the gas-phase dissociative ionization e⁻ + Pt(CO)2(py) → Pt(CO)2⁺ + pyridine + 2 e⁻, py: pyridine; PBE0-D3(BJ)//ωB97X-D3(BJ) (remark: not checked against measurements); thermochemical onset at 0 K: 9.66 eV
wurtzite BeO (No. 186), Ag interstitial defect (Agᵢ); r2SCAN; d_min(Ag–O), q = +3: 1.86 angstrom; d_min(Ag–O), q = +2: 1.91 angstrom; d_min(Ag–O), q = +1: 2.00 angstrom
beta-Ga₂O₃, H-vacancy pair (Hᵢ–V_Ga), on the Ga site with 4 O neighbours at a mean 1.84 Å, net spin 1 μB at charge +1 and 2 μB at charge 0, in a metastable form at charge +1; DD-r²SCAN (remark: may be a broken-symmetry spin state; one charge is never the lowest (negative U); the spin is unsure; such values missed their lab check); emission linewidth at 0 K for electron capture by the +1 charge state: 0.60 eV
a-InGaZnO₄, one N2 molecule, at one cell's bottleneck, centred 1.25 Å from the nearest atom of the undisturbed glass, closest contact N to O 2.21 Å; r²SCAN on r²SCAN+rVV10 geometries (remark: not checked against measurements; a learned potential made the glass; bonds of the glass change; what the saddle joins is unconfirmed; the barrier is only a lower bound for its path; a lower path may be missing); energy barrier for permeation from the gas phase to the highest saddle point on the most favourable path through the glass: 4.35 eV; energy barrier for diffusion along the easiest path through the glass (highest point minus lowest-energy site): 3.58 eV
HfS2 (P-3m1) with N on 1.04% of the S sites (3.1×10²⁰ cm⁻³), bulk layered crystal, periodic array of neutral dopants, at the undoped r2SCAN+rVV10 lattice, no spin-orbit coupling; LAK on r²SCAN+rVV10 geometries (remark: the same calculation in HSE06 missed its lab check); rigid-band m*_opt of the dopant-free host at matched hole concentration: 0.835 m₀; unscreened ħω_p (undoped host, rigid bands, same hole concentration): 0.716 eV
α-cristobalite SiO2(101) with 4.9 single silanols per nm², band of the Si-O stretch of OH bonded to Si (mixed with the motion of the slab's own bonds; bend of OH bonded to Si; the lower in wavenumber of 2 such; 2 modes per cell) at the reacting site after the step Mg-O-H* + HfCl4 → Mg-O-HfCl3* + HCl (earlier: MgCp2 binds at O-H and loses Cp as CpH, then H2O replaces the grafted group's Cp with OH, releasing CpH), 1.6 nm² cell; PBEsol (remark: not checked against measurements; the product may have lower forms; rough, from few k-points); total in-plane IR intensity per cell (both components added): 83 km/mol
alpha-Al₂O₃ (No. 167), Ta replacing Al (TaAl), charge 0, spin 1, about C3 symmetry, nucleus: Al with 6 O at 1.84 to 2.00 Å, 3.5 Å from the atom with the most spin, mean of 3 alike; r²SCAN on HSE06 geometries (remark: the isotropic part lacks core polarization); isotropic ²⁷Al HFCC: 9.92 MHz; ²⁷Al dipolar hyperfine coupling b (A_∥ = a_iso + 2b): 0.78 MHz
reactant complex of the gas-phase abstraction Rh(Me-amd)(CO)2 + NH2 → Rh(CH3NC(CH2)NCH3)(CO)2 + NH3, doublet; Me-amd: N,N'-dimethylacetamidinate; PBE0-D3(BJ)//ωB97X-D3(BJ) (remark: not checked against measurements); enthalpy relative to the separated reactants at 298 K: -16.9 kJ mol⁻¹
GB diffusion of H in bcc Nb (along the Σ5(210)[001] STGB); RPBE (remark: the same calculation in r2SCAN missed its lab check); hydrogen interstitial migration energy in the [001] direction: 0.20 eV; hydrogen interstitial migration energy in the [1-20] direction: 0.30 eV
fluorinated m-ZrO₂(-111) with 18.0 F/nm², reaction ZrI* + 3 F* → Zr vacancy + ZrF3I(g) at a top Zr atom (originally bonded to 6 F; already out on the surface, 6.4 Å from its lattice site), in a rebuilt form of the surface, 1.33 nm² cell; HSE06-D3(BJ)//r²SCAN+rVV10 (remark: not checked against measurements; the surface has many rebuilt forms, and lower ones may exist; the surface is metastable, as it has a lower form); etch product desorption energy: 2.52 eV
wurtzite GaN, vacancy-Mn pair (VGa–MnGa), charge -2, spin 3/2, about Cs symmetry, nucleus: Ga with 4 N at 1.85 to 1.98 Å, 3.17 Å from the atom with the most spin, mean of 2 alike; HSE06 (remark: may be spin-contaminated; the isotropic part lacks core polarization); Fermi contact term for ⁶⁹Ga: 21.2 MHz; b(⁶⁹Ga) (axial hf term, A∥ = a + 2b): 1.36 MHz
β-Si3N4(0001) with 6.0 NH2 and 6.0 NH per nm², band of the rock of CH2 bonded to C and Ru (mixed with the rock of CH3 bonded to C; twist of CH2 bonded to C and Ru; one mode per cell) at the reacting site after the step Ru(dmbd)(CO)3 → Ru(dmbd)(CO)2* + CO (dmbd = 2,3-dimethylbutadiene), 1.5 nm² cell; r²SCAN+rVV10 (remark: not checked against measurements; the product may have lower forms); integrated IR absorption intensity per cell, polarised along the surface normal: 2.4 km/mol
Ga-Zn-O in the amorphous phase (Ga:Zn at. ratio 5:1), O atom (bonded to 2 Ga at 1.80 to 1.97 Å), defect-free, quenched sample 6; r2SCAN (remark: such values missed their lab check; a learned potential made the glass); ¹⁷O quadrupole coupling constant (C_Q): 6.36 MHz; asymmetry parameter of the nuclear quadrupole interaction: 0.75
the reaction PtCl2(CO)2* + H* → PtCl(CO)2* + HCl* on Si-terminated PtSi(011) (axes b < a < c) precovered with 2.5 H per nm², 1.58 nm² cell; r²SCAN+rVV10//rev-vdW-DF2 (remark: the same calculation in rev-vdW-DF2 missed its lab check on clean surfaces' barriers; a pose with a barely broken bond is lower; an adsorbed state may be short-lived; it may split as it lands; the barrier may be too high, as the path starts above the reactants' lowest state); transition-state energy relative to the separately adsorbed reactants: 1.16 eV
Ti(CH₃)Cl₂ + SiH₃Cl abstraction channel of the gas-phase Ti(CH₃)Cl₃ + SiH₃ reaction; transition-state theory with Eckart tunneling on CCSD(T)//ωB97X-D3(BJ) (remark: not checked against measurements; overstated, as the saddle lies below the reactants; its basis overbinds saddles with such heavy atoms, so the barrier is probably too low); log10 rate constant (cm3 molecule-1 s-1, 100 °C, high-P limit): -14.2; log10 rate constant (cm3 molecule-1 s-1, 200 °C, high-P limit): -14.1; log10 rate constant (cm3 molecule-1 s-1, 300 °C, high-P limit): -14.0; log10 rate constant (cm3 molecule-1 s-1, 400 °C, high-P limit): -13.9
Al2O3 on Ga-terminated GaAs(001), O atom (bonded to 1 Al at 1.78 Å and 2 Ga at 1.87 to 2.08 Å; 2.1 Å from the defect's centre; 0.4 Å into the amorphous Al2O3 from the interface) at a Ga dangling bond (backed by two As and one O) (charge -1; 0.1 Å into the GaAs from the interface) in a stack; PBEsol ΔSCF on HSE06 geometries (remark: atoms' shifts narrowly missed their lab check; one small model of the interface); O 1s core-level shift with respect to the mean binding energy in the interior of a-Al₂O₃ without the defect: -1.96 eV; oxygen 1s chemical shift excluding final-state screening, referred to the average photoemission line inside the amorphous Al₂O₃ film without the defect: -0.67 eV; final-state contribution to the O 1s core-level shift relative to the mean line inside defect-free amorphous Al₂O₃: -1.29 eV
amorphous In2O3, In atom (bonded to 5 O at 2.07 to 2.20 Å), defect-free, quenched sample 7; r2SCAN (remark: such values missed their lab check, which had only other elements; a learned potential made the glass); ¹¹⁵In quadrupolar coupling constant C_Q: 78 MHz; asymmetry parameter of the nuclear quadrupole interaction: 0.54
m-HfO₂(001) between two Ti₃AlC(001) contacts, C atom (bonded to 5 Ti at 2.02 to 2.12 Å and 1 La at 2.60 Å; bonded to the added La; 2.1 Å into the electrode from the electrode's outer plane) at La on Ti's site (0.5 Å outside the electrode's outer plane) in a stack; LAK ΔSCF on r²SCAN geometries (remark: atoms' shifts narrowly missed their lab check; one small model of the interface; atoms move off their sites; the stack's own moments are left out); Fermi-level-referenced C 1s binding energy (calibrated with one measured line): 281.78 eV; C 1s core-level shift (CLS) referenced to the mean binding energy within the electrode in the absence of the defect: -0.22 eV
CH₃(ads) on Mo(321) precovered with cyclopentadienyl (Cp) groups at 2.4 per nm², 1.67 nm² cell; RPBE//rev-vdW-DF2 (remark: the same calculation in rev-vdW-DF2 missed its lab check on clean surfaces; the layer has a lower arrangement that the search missed); ΔE_ads (negative for stable adsorption): -1.68 eV
C-type Y₂O₃, H-N pair (Hᵢ–N_O), charge -1, spin 1/2, about C1 symmetry, nucleus: Y with 6 O at 2.27 to 2.35 Å, 3.76 Å from the atom with the most spin; r²SCAN on HSE06 geometries (remark: this charge is never the stable one); integrated spin magnetization in the atom's Voronoi volume: 0.137 electrons
single Sn adatom on clean MgO(100); HSE06+D3(BJ)//r²SCAN+rVV10 (remark: the same calculation in r2SCAN+rVV10 missed its lab check on metal adatoms; D3's coefficients switch near this geometry); E_ad, free-atom reference (negative for exothermic adsorption): -1.568 eV
In-Ga-O in the amorphous phase (In:Ga at. ratio 2:1), In atom (bonded to 6 O at 2.12 to 2.32 Å), defect-free, quenched sample 7; HSE06 on r²SCAN geometries (remark: such values missed their lab check, which had only other elements; a learned potential made the glass; the sign means little, as η is near 1); ¹¹⁵In quadrupolar coupling constant C_Q: -199 MHz
polar orthorhombic (Pca21) Hf0.5Zr0.5O2 with Al on 6.25% of the cation sites and Ta on 6.25% of the cation sites, (001) film at -2% biaxial strain, one quasi-random Hf14Zr14Al2Ta2O64 cell, lowest unconstrained path found for polarization reversal in 32 formula units; HSE06 on r²SCAN+rVV10 geometries (remark: not checked against measurements; the path passes a structure below both polar states); transition-state energy for polarization switching, relative to the initial polar state: 39.3 meV per formula unit
perovskite BaTiO3 with 2 K for Ba and 2 Ta for Ti in 8 formula units, one quasi-random cell, stress-free; r²SCAN+rVV10 (remark: not checked against measurements); E − 0.75 E(perovskite BaTiO₃) − 0.25 E(perovskite KTaO₃): 46.4 meV per formula unit